Crystal; Symmetry; Functional; Remark; Result
In2F3; C2/m; PET-MAD-S 1.6 (machine-learned potential); -; formation enthalpy -2.25 eV atom⁻¹
ScTi2Sb; Cmcm; PET-MAD-S 1.6 (machine-learned potential); without LO-TO splitting; highest optical phonon frequency at Γ 249 cm^-1